Simulation summary

Sr2MoWO8 (I-4m2, No. 119); WC; computed band gap E_g 4.21 eV
CuSiO3 (Pmma, No. 51), P_Cu center, substitution level 1/6; r2SCAN+D3(BJ) (remark: not the ground state); cell spin magnetic moment 4 Bohr magnetons; maximum site-projected spin moment 0.713 Bohr magnetons
ZrRu2Si2, (100) film, about 8 Å thick (on the ordered crystal's own axes), with Ni for the outermost Ru; hybrid DFT (HSE06); computed band gap E_g 0.00 eV
OsAl (Pm-3m), (110) surface, 8.5 Å film; DFT (LDA); surface energy γ 2.77 J m⁻²